First-principles data

DD-PBE0 on HSE06 geometries predicts that the hydrogen-aluminum pair (H<sub>i</sub>–Al<sub>Hf</sub>) in HZO (HfZrO<sub>4</sub>) in Pc (polar orthorhombic phase, Hf and Zr in alternate (001) planes, charge -1, spin 1/2, about C1 symmetry, nucleus: Hf with 7 O at 2.06 to 2.34 Å, 3.28 Å from the atom with the most spin) (remark: this charge is never the stable one) has a net spin on the atom (in its Voronoi cell) of 0.076 electrons.
LAK on r2SCAN geometries gives a Ga atom (bonded to 4 O; 3.72 Å from the defect) at an O vacancy (charge +2; the missing O was bonded to 2 Ga and 1 Zn; nearest metals Ga at 1.9 Å, Ga at 2.0 Å, Zn at 2.0 Å, Zn at 3.2 Å and Ga at 3.3 Å) in amorphous gallium-zinc oxide (2:1 Ga:Zn) (remark: such values missed their lab check; a learned potential made the glass; includes a lasting rearrangement of the glass; the sign means little, as η is near 1) a quadrupole coupling C_Q of ⁷¹Ga of 12.8 MHz.
r2SCAN on r2SCAN+rVV10 geometries predicts that an O atom (in a molecule with no bond to the surface; bonded to C and Si; one of 4 alike) of intact adsorbed Si(OEt)4 on hydroxylated α-Al2O3(0001), with 15.3 bridging OH per nm² (coverage 0.73 per nm²) has a Bader charge of O (ground state) of -1.39 e, a Bader charge of O (with the core hole, counting its charge) of -0.78 e, an adsorbate's gain of Bader electrons with the core hole (which overstates the charge transfer) of 0.05 and a range of the initial-state O 1s shifts over the like atoms (highest less lowest) of 0.32 eV.
HSE06 on r2SCAN geometries predicts that α-Ga<sub>2</sub>O<sub>3</sub> (R-3c) containing 1.3×10²¹ cm⁻³ substitutional Sb on Ga sites (3.12% site fraction) (periodic charge-neutral doping, pristine r2SCAN lattice constants, SOC not included) (remark: not checked against measurements) has a calculated mean energy of the Sb s level in the gap (above the valence band edge) of 2.89 eV, a calculated bottom of the Sb s level in the gap (above the valence band edge) of 2.77 eV, a calculated top of the Sb s level in the gap (above the valence band edge) of 2.94 eV, a filling of the Sb s level in the gap of 100 % and a share on Sb of the Sb s level in the gap of 36 %.
r2SCAN gives an O vacancy holding two H (charge +2) in amorphous indium-zinc oxide (2:1 In:Zn) (remark: not checked against measurements; a learned potential made the glass; with the core hole its sign may differ; some sites include a lasting rearrangement of the glass) a scatter (1σ) of the initial-state O 1s binding-energy shift (among 8 sites, each averaged over the O other than a hydroxyl's within 4 Å of the defect, relative to the same atoms without it) of 0.05 eV.
ωB97M-V/SMD//B3LYP-D4 predicts that the first intermediate in the aqueous cleavage of the Si-N bond of Si(NH2)(OH)2-N(SiH3)2 (a cluster model of silicon nitride) by F⁻ with NH4⁺ (3 further explicit waters, etchant at 1 mol/L, its parts already together, associative path; at this point: adduct) has a Si-N Wiberg bond order (bond to the leaving group) of 0.69, an intrinsic atomic orbital charge on the central Si of 1.84 e, an intrinsic atomic orbital charge on the leaving N of -1.34 e and a Si-F Wiberg bond order (new bond) of 0.49.
r2SCAN gives polar Pca2₁ HfO<sub>2</sub> with cation-site fractions of 6.25% Y and 6.25% V (zero stress, single Hf<sub>28</sub>Y<sub>2</sub>V<sub>2</sub>O<sub>64</sub> SQS, single domain, axis 1 ∥ long axis, axis 3 ∥ P (fluorite reference)) (remark: not checked against measurements) a piezoelectric constant d31 of -13.6 pm/V, a piezoelectric constant d32 of -2.8 pm/V, a piezoelectric constant d15 of -11.9 pm/V and a piezoelectric constant d24 of 8.9 pm/V.
RPBE//rev-vdW-DF2 predicts that H2O adsorbed on Ir(111) precovered with 1.9 (MeCp) per nm² (1.61 nm² cell) (remark: the same calculation in rev-vdW-DF2 missed its lab check on clean surfaces; the clean surface's cell may differ in width; it binds differently on the clean surface) has a change in adsorption energy from the clean surface (positive if weaker) of -0.04 eV.
r2SCAN on r2SCAN+rVV10 geometries gives a surface O atom (bonded to 2 Ta, and to Ti of the adsorbate; 3.2 Å below the adsorbate-free surface's top heavy atom) beside the adsorbed product of the step O-H* + O-Ti(NMe2)3* → (O)2Ti(NMe2)2* + HNMe2 (earlier: Ti(NMe2)4 binds at O-H and loses NMe2 as HNMe2) on amorphous Ta<sub>2</sub>O<sub>5</sub> with 4.7 OH groups/nm² (areal coverage of 0.79 per square nanometer) (remark: one small patch, and a learned potential made the glass; the surface is metastable, as it has a lower form; the product may have lower forms) a Bader charge of O (ground state) of -1.21 e and a Bader charge of O (with the core hole, counting its charge) of -0.75 e.
harmonic transition-state theory on RPBE//rev-vdW-DF2 predicts that the reaction Si3H8* → SiH3SiH2* + SiH3* on Si-terminated CoSi2(111) precovered with 2.7 Me-amd per nm² (1.49 nm² cell, Me-amd: N,N'-dimethylacetamidinate) (remark: the layer has a lower arrangement that the search missed; the barrier may be too high, as the path starts above the reactants' lowest state; the layer rearranges into a higher form than its reference, and a lower one may exist) has a log10 of the reaction probability per collision from the gas (300 °C, if the layer doesn't block it) of -26.8.
r2SCAN with half a core hole predicts that an O atom (neighbours Ga at 1.86 Å (which has 3 O), Zn at 1.96 Å (4 O), Zn at 2.02 Å (5 O), Zn at 2.03 Å (5 O); 2.9 Å from the defect) at an O vacancy (charge 0; the missing O was bonded to 1 In, 1 Ga and 2 Zn; nearest metals Ga at 1.4 Å, Zn at 1.6 Å, Zn at 1.7 Å, In at 2.7 Å and Zn at 3.3 Å) in amorphous InGaZnO_x (In/Ga/Zn molar ratio 5/1/6) (convolved with a 1 eV broadening function, energies calibrated on the observed peak of ZnO) (remark: not checked against measurements; a learned potential made the glass) has a peak cross-section of the O K-edge absorption (the only peak) of 1.48 Mb.
r2SCAN predicts that interstitial O in amorphous In-Ga-Zn oxide (In:Ga:Zn = 2:3:1) (at a site where it rests at charge 0 as a peroxide ion, with O bonded to Ga at 2.09 Å, In at 2.26 Å, In at 2.42 Å, and O bonded to In at 2.18 Å, In at 2.28 Å) (remark: a learned potential made the glass; not checked against measurements, and a related check on crystals missed; one site in one model; includes a lasting rearrangement of the glass) has a transition level above valence band (0/-2) of 0.69 eV.